Relaxed structures from a DFT study of the reaction N-Si(NCO)3* + NH3 → N-Si(NCO)2(NH2)* + HNCO (co-reactant's ligand exchange; following N-H* + Si(NCO)4 → N-Si(NCO)3* + HNCO; the grafted Si is bonded to one NH of the surface) on β-Si3N4(0001) with 6.0 NH2 and 6.0 NH per nm²

They can include metastable forms, forms that only their symmetry keeps from distorting, and reference structures, such as a clean host or a free molecule. Many lattices were held, and may come from another functional. Learned potentials proposed many of the starting structures, and made any amorphous part.

A slab (3 C, 47 H, 73 N, 3 O and 46 Si atoms), relaxed in r2SCAN+rVV10 with the first 60 atoms held:
172
Lattice="13.1581 0 0 -6.5791 11.3953 0 0 0 25" pbc="T T F"
H 10.907 0.976 6
H 6.859 1.361 6
H 1.971 1.461 6
H 4.328 4.775 6
H 0.28 5.159 6
H 8.55 5.26 6
H -2.251 8.573 6
H 6.859 8.958 6
H 1.971 9.058 6
H 4.546 1.866 6.36
H -0.657 2.727 6.36
H 9.269 3.005 6.359
H -2.033 5.664 6.36
H 5.922 6.525 6.36
H 2.689 6.803 6.359
H 4.546 9.463 6.36
H -0.657 10.323 6.36
H -3.89 10.602 6.359
N 8.772 0 7.197
Si 10.487 0.212 7.197
Si 7.731 1.379 7.197
Si 1.52 2.207 7.197
N -0.203 2.392 7.197
N 4.609 2.426 7.197
N 8.752 2.779 7.197
N 2.193 3.798 7.197
Si 3.908 4.011 7.197
Si 1.152 5.177 7.197
Si 8.099 6.006 7.197
N -1.97 6.225 7.197
N 6.376 6.191 7.197
N 2.173 6.577 7.197
N -4.386 7.597 7.197
Si -2.672 7.809 7.197
Si 7.731 8.975 7.197
Si 1.52 9.804 7.197
N -0.203 9.989 7.197
N 4.609 10.023 7.197
N -4.406 10.375 7.197
N 4.386 0 8.649
N 10.985 1.02 8.649
N 1.97 1.372 8.649
N 6.783 1.406 8.649
Si 5.059 1.591 8.649
Si -1.152 2.42 8.649
Si 9.251 3.586 8.649
N -2.193 3.799 8.649
N 4.406 4.818 8.649
N 0.203 5.205 8.649
N 8.549 5.171 8.649
Si -1.52 5.389 8.649
Si 5.427 6.218 8.649
Si 2.672 7.384 8.649
N 4.386 7.597 8.649
N -2.173 8.617 8.649
N 1.97 8.969 8.649
N 6.782 9.003 8.649
Si 5.059 9.188 8.649
Si -1.152 10.017 8.649
Si -3.908 11.183 8.649
Si 10.486 0.195 10.081
Si 7.734 1.386 10.103
Si 1.508 2.207 10.102
N -0.22 2.389 10.096
N 4.616 2.413 10.093
N 8.767 2.785 10.1
N 2.191 3.797 10.127
Si 3.912 3.997 10.102
Si 1.161 5.189 10.101
Si 8.085 6.007 10.105
N -1.964 6.215 10.091
N 6.358 6.186 10.099
N 2.182 6.592 10.093
N 8.769 7.597 10.128
Si -2.668 7.8 10.103
Si 7.738 8.989 10.105
Si 1.499 9.796 10.108
N -0.222 9.988 10.096
N 4.621 10.011 10.1
N -4.4 10.389 10.091
N 2.192 11.389 10.129
N 10.978 1.015 11.537
Si -1.501 5.394 11.549
N 4.38 0.003 11.636
N 1.934 1.371 11.558
N 6.793 1.411 11.551
Si 5.076 1.586 11.554
Si -1.162 2.42 11.552
Si 9.252 3.607 11.553
N -2.186 3.807 11.637
N 4.4 4.797 11.558
N 0.216 5.218 11.554
N 8.538 5.181 11.564
Si 5.41 6.198 11.559
Si 2.668 7.401 11.555
N -2.171 8.596 11.555
N 1.937 8.969 11.568
N 6.801 9.025 11.564
Si 5.088 9.181 11.56
Si -1.174 10.006 11.556
Si -3.915 11.199 11.552
N 4.388 7.601 11.654
Si 10.402 0.19 12.916
N 4.563 2.449 12.934
N 8.769 2.723 12.934
N 6.412 6.194 12.941
N -2.018 6.256 12.929
N 2.209 6.495 12.932
N -0.18 10.022 12.94
N 4.562 10.061 12.946
N -4.4 10.326 12.93
Si 7.699 1.39 13.037
Si 1.525 2.192 13.029
N -0.191 2.397 12.969
Si 3.883 4.011 13.022
Si 1.143 5.158 13.018
Si 8.107 6.021 13.024
Si -2.679 7.831 13.03
Si 7.732 8.968 13.038
Si 1.503 9.798 13.045
N 8.737 0.009 13.156
N 2.173 3.782 13.163
N -4.382 7.598 13.169
H 4.166 1.814 13.628
H -0.467 3.159 13.598
H 3.01 6.355 13.559
H 4.124 9.427 13.621
H -3.656 10.306 13.628
H -2.311 5.617 13.663
H 6.045 6.818 13.659
H -0.558 10.634 13.659
H 8.895 3.292 13.769
H 2.148 7.945 14.179
H 11.983 1.171 14.419
N 2.082 1.374 14.434
N 4.268 4.915 14.43
N 0.137 5.097 14.421
N -2.236 8.708 14.434
N 2.074 8.94 14.394
N 10.972 0.996 14.464
N 6.8 1.399 14.474
N 8.572 5.163 14.472
N 6.81 8.945 14.465
H 1.807 0.417 14.606
H 10.511 1.9 14.581
H -0.464 5.899 14.565
H -1.263 8.888 14.633
H 5.971 9.474 14.623
H 6.04 2.029 14.66
H 5.215 5.163 14.675
H 7.832 4.595 14.872
H 7.052 0.777 15.233
H 8.884 5.796 15.2
H 7.028 8.302 15.211
H 10.681 0.36 15.263
H 2.103 1.922 15.283
H 3.722 4.715 15.259
H 0.653 4.908 15.275
H -2.771 8.576 15.281
N 4.002 8.242 15.967
Si 2.397 9.269 16.055
C 4.869 7.466 16.204
N 0.897 10.365 16.296
O 5.778 6.715 16.391
N 3.405 10.621 16.567
C -0.195 10.206 16.772
H 4.259 10.345 17.036
H 2.907 11.302 17.128
O 1.656 5.677 17.233
C 1.704 6.854 17.175
N 1.72 8.051 17.153
O -1.284 10.104 17.212

A slab (3 C, 47 H, 73 N, 3 O and 46 Si atoms), relaxed in r2SCAN+rVV10 with the first 60 atoms held:
172
Lattice="13.1581 0 0 -6.5791 11.3953 0 0 0 25" pbc="T T F"
H 10.907 0.976 6
H 6.859 1.361 6
H 1.971 1.461 6
H 4.328 4.775 6
H 0.28 5.159 6
H 8.55 5.26 6
H -2.251 8.573 6
H 6.859 8.958 6
H 1.971 9.058 6
H 4.546 1.866 6.36
H -0.657 2.727 6.36
H 9.269 3.005 6.359
H -2.033 5.664 6.36
H 5.922 6.525 6.36
H 2.689 6.803 6.359
H 4.546 9.463 6.36
H -0.657 10.323 6.36
H -3.89 10.602 6.359
N 8.772 0 7.197
Si 10.487 0.212 7.197
Si 7.731 1.379 7.197
Si 1.52 2.207 7.197
N -0.203 2.392 7.197
N 4.609 2.426 7.197
N 8.752 2.779 7.197
N 2.193 3.798 7.197
Si 3.908 4.011 7.197
Si 1.152 5.177 7.197
Si 8.099 6.006 7.197
N -1.97 6.225 7.197
N 6.376 6.191 7.197
N 2.173 6.577 7.197
N -4.386 7.597 7.197
Si -2.672 7.809 7.197
Si 7.731 8.975 7.197
Si 1.52 9.804 7.197
N -0.203 9.989 7.197
N 4.609 10.023 7.197
N -4.406 10.375 7.197
N 4.386 0 8.649
N 10.985 1.02 8.649
N 1.97 1.372 8.649
N 6.783 1.406 8.649
Si 5.059 1.591 8.649
Si -1.152 2.42 8.649
Si 9.251 3.586 8.649
N -2.193 3.799 8.649
N 4.406 4.818 8.649
N 0.203 5.205 8.649
N 8.549 5.171 8.649
Si -1.52 5.389 8.649
Si 5.427 6.218 8.649
Si 2.672 7.384 8.649
N 4.386 7.597 8.649
N -2.173 8.617 8.649
N 1.97 8.969 8.649
N 6.782 9.003 8.649
Si 5.059 9.188 8.649
Si -1.152 10.017 8.649
Si -3.908 11.183 8.649
Si 10.487 0.197 10.079
Si 7.733 1.386 10.104
Si 1.511 2.207 10.102
N -0.217 2.393 10.094
N 4.616 2.412 10.094
N 8.766 2.785 10.101
N 2.193 3.797 10.126
Si 3.915 3.998 10.103
Si 1.161 5.188 10.102
Si 8.085 6.007 10.105
N -1.963 6.215 10.093
N 6.358 6.187 10.098
N 2.179 6.593 10.095
N 8.769 7.597 10.126
Si -2.669 7.801 10.1
Si 7.737 8.988 10.102
Si 1.501 9.799 10.106
N -0.22 9.99 10.094
N 4.618 10.012 10.096
N -4.402 10.389 10.093
N 2.193 11.391 10.128
N 10.981 1.023 11.53
Si -1.158 2.428 11.548
N -2.173 8.604 11.547
N 4.379 0.001 11.645
N 1.938 1.369 11.557
N 6.791 1.403 11.553
Si 5.074 1.586 11.558
Si 9.25 3.606 11.556
N -2.188 3.811 11.644
N 4.404 4.799 11.556
N 0.215 5.209 11.554
N 8.54 5.181 11.563
Si -1.501 5.4 11.555
Si 5.411 6.199 11.56
Si 2.662 7.401 11.56
N 1.948 8.975 11.562
N 6.791 9.018 11.555
Si 5.077 9.179 11.556
Si -1.168 10.008 11.556
Si -3.918 11.194 11.559
N 4.384 7.598 11.654
Si 10.407 0.199 12.907
N 4.573 2.456 12.939
N 8.756 2.724 12.938
N 6.416 6.202 12.943
N -2.004 6.272 12.937
N 2.175 6.51 12.937
N -0.167 10.012 12.936
N 4.556 10.067 12.936
N -4.416 10.323 12.938
Si 7.695 1.383 13.039
Si 1.537 2.195 13.027
N -0.182 2.402 12.967
Si 3.891 4.021 13.025
Si 1.141 5.153 13.021
Si 8.109 6.02 13.022
Si -2.681 7.845 13.02
Si 7.72 8.957 13.024
Si 1.522 9.801 13.039
N 8.747 0.012 13.154
N 2.183 3.785 13.16
N -4.383 7.598 13.159
H 4.178 1.823 13.635
H -0.443 3.185 13.581
H 2.951 6.43 13.601
H 6.085 6.89 13.624
H 4.116 9.448 13.624
H -3.652 10.265 13.617
H -2.279 5.642 13.685
H -0.537 10.634 13.653
H 8.888 3.298 13.768
H 11.993 1.313 14.285
H 1.796 7.97 14.263
N 11.005 1.039 14.424
N 2.095 1.375 14.43
N 4.295 4.936 14.419
N 0.143 5.037 14.424
N -2.29 8.778 14.409
N 2.073 8.945 14.406
N 6.704 8.861 14.404
N 6.787 1.331 14.475
N 8.579 5.161 14.467
H 5.992 9.565 14.524
H 1.83 0.413 14.585
H 10.472 1.89 14.601
H 5.253 5.2 14.59
H -1.313 8.943 14.616
H 6.056 1.985 14.698
H -0.489 5.793 14.65
H 7.851 4.597 14.891
H 10.851 0.357 15.201
H 8.981 5.749 15.188
H -2.761 8.464 15.249
H 7.136 0.785 15.259
H 2.103 1.912 15.286
H 0.651 4.771 15.261
H 3.784 4.756 15.274
H 7.135 8.635 15.291
Si 2.028 9.277 16.109
N 3.773 10.172 16.114
N 0.325 8.496 16.34
C -0.444 7.609 16.53
O -1.259 6.755 16.685
C 4.753 9.837 16.735
N 1.396 10.727 16.791
O 2.656 5.544 17.035
C 2.693 6.724 16.989
N 2.773 7.917 16.972
H 2.028 11.387 17.216
O 5.743 9.549 17.305
H 0.515 10.666 17.279

A slab (3 C, 47 H, 73 N, 3 O and 46 Si atoms), relaxed in r2SCAN+rVV10 with the first 60 atoms held:
172
Lattice="13.1581 0 0 -6.5791 11.3953 0 0 0 25" pbc="T T F"
H 10.907 0.976 6
H 6.859 1.361 6
H 1.971 1.461 6
H 4.328 4.775 6
H 0.28 5.159 6
H 8.55 5.26 6
H -2.251 8.573 6
H 6.859 8.958 6
H 1.971 9.058 6
H 4.546 1.866 6.36
H -0.657 2.727 6.36
H 9.269 3.005 6.359
H -2.033 5.664 6.36
H 5.922 6.525 6.36
H 2.689 6.803 6.359
H 4.546 9.463 6.36
H -0.657 10.323 6.36
H -3.89 10.602 6.359
N 8.772 0 7.197
Si 10.487 0.212 7.197
Si 7.731 1.379 7.197
Si 1.52 2.207 7.197
N -0.203 2.392 7.197
N 4.609 2.426 7.197
N 8.752 2.779 7.197
N 2.193 3.798 7.197
Si 3.908 4.011 7.197
Si 1.152 5.177 7.197
Si 8.099 6.006 7.197
N -1.97 6.225 7.197
N 6.376 6.191 7.197
N 2.173 6.577 7.197
N -4.386 7.597 7.197
Si -2.672 7.809 7.197
Si 7.731 8.975 7.197
Si 1.52 9.804 7.197
N -0.203 9.989 7.197
N 4.609 10.023 7.197
N -4.406 10.375 7.197
N 4.386 0 8.649
N 10.985 1.02 8.649
N 1.97 1.372 8.649
N 6.783 1.406 8.649
Si 5.059 1.591 8.649
Si -1.152 2.42 8.649
Si 9.251 3.586 8.649
N -2.193 3.799 8.649
N 4.406 4.818 8.649
N 0.203 5.205 8.649
N 8.549 5.171 8.649
Si -1.52 5.389 8.649
Si 5.427 6.218 8.649
Si 2.672 7.384 8.649
N 4.386 7.597 8.649
N -2.173 8.617 8.649
N 1.97 8.969 8.649
N 6.782 9.003 8.649
Si 5.059 9.188 8.649
Si -1.152 10.017 8.649
Si -3.908 11.183 8.649
Si 10.489 0.198 10.089
Si 7.734 1.384 10.105
Si 1.508 2.209 10.102
N -0.219 2.395 10.093
N 4.618 2.412 10.095
N 8.764 2.785 10.099
N 2.192 3.799 10.128
Si 3.915 3.997 10.102
Si 1.16 5.19 10.101
Si 8.087 6.009 10.102
N -1.96 6.215 10.094
N 6.361 6.186 10.094
N 2.182 6.592 10.094
N -4.387 7.598 10.123
Si -2.667 7.8 10.099
Si 7.737 8.988 10.102
Si 1.502 9.798 10.108
N -0.22 9.99 10.094
N 4.617 10.011 10.098
N -4.404 10.391 10.092
N 2.194 11.389 10.131
N 10.981 1.018 11.543
Si -1.164 2.425 11.547
N -2.169 8.603 11.546
N 4.373 0.003 11.64
N 1.939 1.374 11.556
N 6.793 1.401 11.555
Si 5.076 1.584 11.557
Si 9.247 3.607 11.552
N -2.19 3.812 11.646
N 4.41 4.796 11.556
N 0.219 5.224 11.559
N 8.541 5.183 11.557
Si -1.501 5.401 11.557
Si 5.417 6.199 11.556
Si 2.674 7.399 11.552
N 4.39 7.597 11.646
N 1.939 8.966 11.571
N 6.794 9.012 11.553
Si 5.081 9.181 11.557
Si -1.174 10.013 11.551
Si -3.924 11.197 11.557
N 4.579 2.448 12.943
N 8.74 2.728 12.928
N 6.417 6.204 12.94
N -2.007 6.271 12.942
N 2.214 6.505 12.941
N -0.179 10.038 12.934
N 4.562 10.064 12.933
N -4.427 10.327 12.935
Si 10.428 0.205 12.955
Si 7.702 1.375 13.039
Si 1.541 2.202 13.025
N -0.17 2.435 12.951
Si 3.905 4.014 13.024
Si 1.156 5.158 13.018
Si 8.11 6.017 13.017
Si -2.689 7.844 13.015
Si 7.714 8.957 13.029
Si 1.507 9.809 13.035
N 8.753 0.004 13.164
N 2.195 3.79 13.168
N -4.385 7.595 13.156
H 4.181 1.815 13.638
H -0.439 3.211 13.566
H 3.023 6.354 13.556
H 6.09 6.902 13.614
H -3.676 10.289 13.627
H -0.53 10.707 13.62
H -2.361 5.632 13.651
H 4.249 9.456 13.689
H 9.009 3.215 13.776
H 1.974 7.901 14.125
H 11.982 1.429 14.185
N 11.065 1.014 14.431
N 2.088 1.376 14.43
N 4.316 4.939 14.412
N 0.153 5.075 14.418
N -2.299 8.78 14.4
N 6.714 8.845 14.413
N 1.968 8.891 14.413
N 6.783 1.3 14.475
N 8.61 5.168 14.455
H 1.775 0.429 14.594
H 5.279 5.206 14.556
H -0.525 5.803 14.586
H -1.335 9.007 14.594
H 6.063 9.585 14.64
H 6.084 1.982 14.717
H 10.468 1.766 14.766
H 7.937 4.509 14.832
H 8.903 5.783 15.205
H -2.797 8.527 15.243
H 11.195 0.26 15.269
H 7.199 0.82 15.268
H 2.076 1.92 15.283
H 3.861 4.707 15.286
H 0.624 4.808 15.274
H 7.137 8.503 15.268
Si 1.696 9.023 16.076
N 4.697 10.644 16.323
N 0.104 8.5 16.537
C -0.652 7.582 16.678
N 1.797 10.61 16.656
H 2.769 10.929 16.723
O -1.445 6.726 16.817
N 2.735 7.87 16.827
C 5.415 9.891 16.916
C 2.984 6.721 17.048
O 3.255 5.604 17.291
O 6.123 9.12 17.485
H 1.304 10.79 17.521

A slab (3 C, 47 H, 73 N, 3 O and 46 Si atoms), relaxed in r2SCAN+rVV10 with the first 60 atoms held:
172
Lattice="13.1581 0 0 -6.5791 11.3953 0 0 0 25" pbc="T T F"
H 10.907 0.976 6
H 6.859 1.361 6
H 1.971 1.461 6
H 4.328 4.775 6
H 0.28 5.159 6
H 8.55 5.26 6
H -2.251 8.573 6
H 6.859 8.958 6
H 1.971 9.058 6
H 4.546 1.866 6.36
H -0.657 2.727 6.36
H 9.269 3.005 6.359
H -2.033 5.664 6.36
H 5.922 6.525 6.36
H 2.689 6.803 6.359
H 4.546 9.463 6.36
H -0.657 10.323 6.36
H -3.89 10.602 6.359
N 8.772 0 7.197
Si 10.487 0.212 7.197
Si 7.731 1.379 7.197
Si 1.52 2.207 7.197
N -0.203 2.392 7.197
N 4.609 2.426 7.197
N 8.752 2.779 7.197
N 2.193 3.798 7.197
Si 3.908 4.011 7.197
Si 1.152 5.177 7.197
Si 8.099 6.006 7.197
N -1.97 6.225 7.197
N 6.376 6.191 7.197
N 2.173 6.577 7.197
N -4.386 7.597 7.197
Si -2.672 7.809 7.197
Si 7.731 8.975 7.197
Si 1.52 9.804 7.197
N -0.203 9.989 7.197
N 4.609 10.023 7.197
N -4.406 10.375 7.197
N 4.386 0 8.649
N 10.985 1.02 8.649
N 1.97 1.372 8.649
N 6.783 1.406 8.649
Si 5.059 1.591 8.649
Si -1.152 2.42 8.649
Si 9.251 3.586 8.649
N -2.193 3.799 8.649
N 4.406 4.818 8.649
N 0.203 5.205 8.649
N 8.549 5.171 8.649
Si -1.52 5.389 8.649
Si 5.427 6.218 8.649
Si 2.672 7.384 8.649
N 4.386 7.597 8.649
N -2.173 8.617 8.649
N 1.97 8.969 8.649
N 6.782 9.003 8.649
Si 5.059 9.188 8.649
Si -1.152 10.017 8.649
Si -3.908 11.183 8.649
Si 10.492 0.2 10.099
Si 7.737 1.383 10.104
Si 1.505 2.208 10.102
N -0.222 2.394 10.095
N 4.619 2.413 10.094
N 8.763 2.787 10.097
N 2.192 3.799 10.128
Si 3.914 3.997 10.101
Si 1.159 5.189 10.102
Si 8.088 6.011 10.1
N -1.96 6.212 10.095
N 6.362 6.188 10.092
N 2.182 6.591 10.093
N -4.385 7.6 10.122
Si -2.665 7.798 10.099
Si 7.738 8.989 10.1
Si 1.504 9.8 10.107
N -0.219 9.989 10.093
N 4.616 10.01 10.096
N -4.402 10.391 10.091
N 2.195 11.39 10.131
Si 9.245 3.609 11.549
Si 2.675 7.398 11.55
N -2.167 8.602 11.546
N 6.793 9.013 11.549
N 4.377 0.003 11.638
N 10.987 1.005 11.557
N 1.945 1.377 11.555
N 6.796 1.404 11.555
Si 5.079 1.585 11.555
Si -1.164 2.414 11.557
N 4.412 4.797 11.553
N 0.22 5.228 11.561
N 8.544 5.186 11.552
Si -1.502 5.395 11.562
Si 5.419 6.2 11.553
N 4.39 7.595 11.642
N 1.94 8.965 11.571
Si 5.078 9.182 11.553
Si -1.171 10.012 11.551
Si -3.92 11.2 11.555
N -2.192 3.806 11.653
N -0.157 2.437 12.944
N 4.583 2.449 12.941
N 8.717 2.74 12.922
N 6.421 6.205 12.935
N -2.007 6.268 12.946
N 2.218 6.506 12.943
N -0.175 10.04 12.935
N 4.555 10.05 12.934
N -4.421 10.325 12.931
Si 10.454 0.216 13.007
Si 7.707 1.369 13.036
Si 1.545 2.207 13.023
Si 3.911 4.015 13.021
Si 1.157 5.157 13.021
Si 8.114 6.011 13.015
Si -2.686 7.841 13.013
Si 7.72 8.955 13.015
Si 1.513 9.818 13.029
N 8.761 0.005 13.17
N 2.203 3.795 13.17
N -4.385 7.594 13.159
H 3.032 6.346 13.549
H 4.179 1.817 13.634
H -0.45 3.18 13.586
H -2.398 5.633 13.641
H 6.091 6.894 13.615
H -3.662 10.275 13.615
H -0.522 10.721 13.612
H 4.199 9.422 13.653
H 9.182 3.073 13.757
H 1.989 7.898 14.098
H 11.944 1.408 14.311
N 2.108 1.377 14.423
N 4.33 4.938 14.412
N 0.16 5.08 14.423
N 8.639 5.177 14.447
N -2.302 8.788 14.395
N 1.971 8.886 14.41
N 6.711 8.859 14.403
N 11.039 0.963 14.48
N 6.775 1.291 14.469
H 6.045 9.604 14.55
H 1.807 0.424 14.572
H 5.3 5.179 14.557
H -0.545 5.786 14.576
H -1.34 9.024 14.582
H 6.084 1.984 14.708
H 8.066 4.4 14.754
H 10.419 1.661 14.879
H 8.811 5.793 15.233
H -2.793 8.53 15.241
H 7.188 0.817 15.266
H 2.089 1.913 15.281
H 3.873 4.681 15.279
H 0.621 4.814 15.284
H 7.16 8.601 15.272
H 4.692 11.372 15.701
Si 1.653 8.968 16.061
N 0.065 8.438 16.511
N 4.753 10.738 16.592
C -0.697 7.524 16.65
N 1.744 10.535 16.699
O -1.494 6.675 16.793
N 2.7 7.797 16.8
H 2.684 10.901 16.822
C 2.791 6.615 16.976
C 5.634 10.045 17.025
O 2.92 5.465 17.179
O 6.441 9.337 17.507
H 1.196 10.699 17.534

A slab (3 C, 47 H, 73 N, 3 O and 46 Si atoms), relaxed in r2SCAN+rVV10 with the first 60 atoms held:
172
Lattice="13.1581 0 0 -6.5791 11.3953 0 0 0 25" pbc="T T F"
H 10.907 0.976 6
H 6.859 1.361 6
H 1.971 1.461 6
H 4.328 4.775 6
H 0.28 5.159 6
H 8.55 5.26 6
H -2.251 8.573 6
H 6.859 8.958 6
H 1.971 9.058 6
H 4.546 1.866 6.36
H -0.657 2.727 6.36
H 9.269 3.005 6.359
H -2.033 5.664 6.36
H 5.922 6.525 6.36
H 2.689 6.803 6.359
H 4.546 9.463 6.36
H -0.657 10.323 6.36
H -3.89 10.602 6.359
N 8.772 0 7.197
Si 10.487 0.212 7.197
Si 7.731 1.379 7.197
Si 1.52 2.207 7.197
N -0.203 2.392 7.197
N 4.609 2.426 7.197
N 8.752 2.779 7.197
N 2.193 3.798 7.197
Si 3.908 4.011 7.197
Si 1.152 5.177 7.197
Si 8.099 6.006 7.197
N -1.97 6.225 7.197
N 6.376 6.191 7.197
N 2.173 6.577 7.197
N -4.386 7.597 7.197
Si -2.672 7.809 7.197
Si 7.731 8.975 7.197
Si 1.52 9.804 7.197
N -0.203 9.989 7.197
N 4.609 10.023 7.197
N -4.406 10.375 7.197
N 4.386 0 8.649
N 10.985 1.02 8.649
N 1.97 1.372 8.649
N 6.783 1.406 8.649
Si 5.059 1.591 8.649
Si -1.152 2.42 8.649
Si 9.251 3.586 8.649
N -2.193 3.799 8.649
N 4.406 4.818 8.649
N 0.203 5.205 8.649
N 8.549 5.171 8.649
Si -1.52 5.389 8.649
Si 5.427 6.218 8.649
Si 2.672 7.384 8.649
N 4.386 7.597 8.649
N -2.173 8.617 8.649
N 1.97 8.969 8.649
N 6.782 9.003 8.649
Si 5.059 9.188 8.649
Si -1.152 10.017 8.649
Si -3.908 11.183 8.649
Si 10.489 0.199 10.096
Si 7.735 1.385 10.105
Si 1.505 2.208 10.102
N -0.221 2.389 10.096
N 4.619 2.413 10.095
N 8.762 2.788 10.096
N 2.193 3.798 10.129
Si 3.914 3.997 10.102
Si 1.161 5.189 10.101
Si 8.087 6.01 10.101
N -1.961 6.214 10.092
N 6.361 6.189 10.095
N 2.184 6.59 10.092
N -4.386 7.6 10.126
Si -2.666 7.798 10.101
Si 7.739 8.989 10.101
Si 1.503 9.8 10.103
N -0.221 9.988 10.095
N 4.619 10.011 10.096
N -4.4 10.391 10.093
N 2.191 11.39 10.129
Si 9.252 3.61 11.545
Si -1.173 10.008 11.55
N 4.38 0.004 11.643
N 10.977 1.008 11.55
N 1.944 1.376 11.556
N 6.797 1.41 11.559
Si 5.081 1.587 11.558
Si -1.166 2.408 11.556
N -2.188 3.804 11.64
N 4.41 4.798 11.556
N 0.219 5.226 11.555
N 8.544 5.187 11.555
Si -1.5 5.389 11.551
Si 5.416 6.202 11.555
Si 2.673 7.399 11.55
N 4.391 7.6 11.648
N -2.172 8.598 11.554
N 1.942 8.968 11.561
N 6.8 9.018 11.557
Si 5.083 9.185 11.556
Si -3.916 11.201 11.554
N -0.168 2.413 12.945
N 4.567 2.448 12.944
N 8.741 2.739 12.916
N 6.419 6.207 12.937
N -2.016 6.252 12.932
N 2.211 6.505 12.939
N -0.168 10.025 12.927
N 4.568 10.059 12.936
N -4.403 10.324 12.936
Si 10.451 0.218 12.997
Si 7.716 1.384 13.042
Si 1.531 2.205 13.022
Si 3.897 4.018 13.022
Si 1.145 5.158 13.02
Si 8.112 6.012 13.019
Si -2.679 7.825 13.023
Si 7.729 8.961 13.024
Si 1.519 9.815 13.02
N 8.753 0.008 13.169
N 2.189 3.793 13.17
N -4.381 7.596 13.18
H 3.025 6.339 13.545
H 4.125 1.817 13.615
H -0.491 3.104 13.625
H -2.366 5.613 13.642
H 6.077 6.873 13.632
H 4.205 9.424 13.646
H -3.649 10.291 13.623
H -0.575 10.586 13.668
H 9.089 3.155 13.771
H 2.114 7.929 14.145
N 2.102 1.382 14.426
N 4.293 4.944 14.42
N 0.142 5.098 14.424
N -2.217 8.715 14.422
N 2.039 8.925 14.384
N 6.739 8.888 14.421
N 10.982 0.907 14.52
H 11.995 1.012 14.534
N 6.867 1.463 14.522
N 8.608 5.165 14.458
H 1.81 0.427 14.582
H 6.033 2.028 14.594
H 5.25 5.197 14.62
H -0.488 5.876 14.565
H -1.229 8.847 14.591
H 6.058 9.604 14.619
H 10.606 1.834 14.703
H 7.978 4.43 14.765
H 6.865 0.669 15.149
H 8.746 5.8 15.236
H 2.085 1.924 15.279
H 3.799 4.697 15.269
H 0.646 4.891 15.279
H -2.707 8.512 15.283
H 7.139 8.492 15.26
H 3.589 11.315 15.711
Si 2.202 9.229 16.043
N 3.932 8.582 16.203
N 0.62 10.181 16.289
C 4.722 7.703 16.375
O 5.552 6.877 16.543
N 3.026 10.864 16.516
H 8.917 0.159 16.812
C -0.424 9.965 16.849
N 1.615 7.962 17.121
C 1.671 6.766 17.188
O 1.683 5.594 17.293
H 3.704 10.717 17.261
O -1.464 9.799 17.372
